Simulation summary

orthorhombic titanium arsenide TiAs4 in Cmmm, No. 65
functional: HISS+SOC
N(E) within ~0.4 eV of E_F: 0.303 states/eV per atom

tetragonal Pd3Ni3GeSi5 in P4mm, No. 99, -3.6% uniaxial strain along [110]
functional: DFT (PBEsol)
N(E) within ~0.4 eV of E_F: 0.301 states/eV per atom
total energy per atom referenced to zero strain: 13.54 meV per atom
uniaxial stress (tension positive): -9.127 GPa

trigonal Ir-Ni-Co-Al compound IrNi3Co6Al2 in P3m1, No. 156, on the lattice of IrNi3Ag6Al2
functional: AM05
N(E) within ~0.4 eV of E_F: 1.425 states/eV per atom
spin polarisation in the vicinity of the Fermi level: -64.15 %
maximum spin magnetic moment on a single atom: 1.918 μB

trigonal ruthenium cobalt lead oxide RuCoPbO6 in P-31c, No. 163
functional: DFT (PBEsol)
N(E) within ~0.4 eV of E_F: 0.566 states/eV per atom
spin polarisation in the vicinity of the Fermi level: 12.46 %
maximum spin magnetic moment on a single atom: 0.647 μB
energy relative to the ordered P312 structure: -0.508 meV per atom

tetragonal yttrium barium silver oxide YBa2Ag3O6 in P4/mmm, No. 123
functional: mBEEF
remark: doubtful
N(E) within ~0.4 eV of E_F: 0.109 states/eV per atom

cubic indium vanadium nickel selenide InV4NiSe8 in F-43m, No. 216
functional: optB88-vdW
N(E) within ~0.4 eV of E_F: 0.481 states/eV per atom
spin polarisation in the vicinity of the Fermi level: -23.47 %
maximum spin magnetic moment on a single atom: 1.257 μB

orthorhombic calcium titanium oxide CaTi2O4 in Cmcm, No. 63
functional: WC
N(E) within ~0.4 eV of E_F: 0.434 states/eV per atom

monoclinic La8Sb3As2S3 in C2/m, No. 12, +1% uniaxial strain along [001], other dimensions held
functional: optB88-vdW
N(E) within ~0.4 eV of E_F: 0.405 states/eV per atom

orthorhombic lanthanum manganese ruthenium phosphide LaMnRuP2 in F222, No. 22
functional: vdW-DF-C09
N(E) within ~0.4 eV of E_F: 0.655 states/eV per atom

orthorhombic cadmium tin antimonide CdSnSb2 in Pmn21, No. 31
functional: DFT (PBEsol)
N(E) within ~0.4 eV of E_F: 0.159 states/eV per atom
energy relative to the ordered I-42d structure: 33.74 meV per atom

rhombohedral gallium phosphide Ga13P2 in R-3m, No. 166
functional: SCAN
N(E) within ~0.4 eV of E_F: 0.372 states/eV per atom

monoclinic AgWP2S6 in P2/c, No. 13
functional: rSCAN
N(E) within ~0.4 eV of E_F: 0.145 states/eV per atom